Computed values

With MACE-MPA-0 (machine-learned potential), we obtain for the (001) face of beta-Ga2O3 [C2/m, No. 12] (film 16.8 angstroms in thickness) a surface energy of 0.93 J/m². With SCAN, we obtain for the (001) surface of B20 CoSi [P213] (11.0 Å film) (remark: doubtful: it includes the strain energy of another functional's geometry) a surface energy of 2.21 J/m². With PBE+SOC, we obtain for the (110) face of NaPb [P4/mmm, No. 123] (film 9.5 angstroms in thickness) (remark: doubtful: it includes the strain energy of another functional's geometry) a surface energy of 0.26 J/m². Calculations on the (11-20) face of Sn4GeSeTe4 [R3m, No. 160] (film 4.3 angstroms in thickness) with PET-MAD-S 1.6 (machine-learned potential) yield a surface energy of 0.19 J/m².